Simulation summary

Formula	Symmetry	Method	Result
CrSn4Se8	R-3m	r2SCAN+rVV10	magnetic moment 0.0 μB/atom
Cs3Rb3MnCl8	R-3m	HSE06	sizes of the largest moments within atomic spheres (Mn) 4.56 μB
Mg14CoVO16	P4/mmm	r2SCAN+U	electrons per atom (filled shells, Co 3d) 7.2; band centre from the valence band top (filled shells, Co 3d) -4.60 eV; electrons per atom (filled shells, V 3d) 3.6; band centre from the valence band top (filled shells, V 3d) -1.09 eV; electrons per atom (filled shells, O 2p) 5.5; band centre from the valence band top (filled shells, O 2p) -4.98 eV
AgNiCoF6	C2/c	r2SCAN+U	hole mass (at 21° from [101]) 2.1 m_e; hole mass (at 13° from [10−1]) 11 m_e; hole mass (along b) 16 m_e
Se2O3F2	P-1	r2SCAN	r2SCAN gap without the coupling 4.14 eV
C22H20F4I2N4O2	P-1	r2SCAN+rVV10	quadrupole coupling size (I) 2219 MHz; highest NQR line (I) 665 MHz
CsLi2I2Cl	Cmcm	r2SCAN+rVV10	quadrupole coupling size (Li) 0.042 MHz; highest NQR line (Li) 0.022 MHz; field gradient Vzz (I) -4.44 ×10²¹ V/m²; field gradient's asymmetry (I) 0.95; quadrupole coupling size (I) 73.9 MHz; highest NQR line (I) 19.7 MHz
Ti12Nb6Ir	R-3	r2SCAN	mean Bader charge (Ti) 0.67 e; mean Bader charge (Nb) -0.93 e; mean Bader charge (Ir) -2.42 e
YAuSnSeS2	Cmcm	r2SCAN+rVV10	distance to the next valence band 0.43 eV
Co2Zn	C2/m	r2SCAN	mean Bader basin volume (Co) 11.4 Å³; mean Bader basin volume (Zn) 11.6 Å³
BaMnSe3	C2/c	r2SCAN+rVV10 shifted to the HSE06 gap	refractive index at long wavelengths 4.40; electronic permittivity 19.4; refractive index at 589 nm 3.04; birefringence at long wavelengths 1.057; birefringence at 589 nm 0.529; onset of direct absorption at 1 per μm 0.22 eV
HfSnO4	I4_1md	r2SCAN	distance to the next valence band 0.49 eV